BaO6RuSnSr in I-4, #82; PBE (remark: doubtful: the cell and its end members may not have kept one structure); energy of mixing from Sr2RuSnO6 and Ba2RuSnO6 in the I4/m structure 9.066 meV/atom